Crystal  Symmetry  System  Functional  Work function Φ [eV]
(100) tetragonal SrPt₂Ge₂ surface  P4/nmm, #129  SrPt₂Ge₂-terminated, with SrPt₂Ge₂ beneath  r2SCAN  3.8
(110) cubic MgInCr₄Se₈ surface  F4̄3m, #216  terminated by half a layer of Se, with Cr, Cr, 2 Se and MgInCr₂Se₄ beneath  r2SCAN  5.0